compound & symmetry & functional & result \\
\hline
KAu2Cd3 intermetallic & C2/m, monoclinic & r²SCAN & volume 26 Å³/atom \\
In2Te2Se & Cc, monoclinic & r²SCAN+rVV10 & compression modulus 24 GPa \\